amorphous SiO2 slab bearing 4.1 OH per square nanometer of surface, band of the Si-O stretch of OH bonded to Si (mixed with the motion of the slab's own bonds; the lower in wavenumber of 2 such; 4 modes per cell) at the reacting site before the step O-H* + SiMe3(NEt2) → O-SiMe2(NEt2)* + CH4, 1.5 nm² cell; GGA-PBEsol (remark: one small patch, and a learned potential made the glass); average interatomic distance in the bonds that stretch: 1.632 Å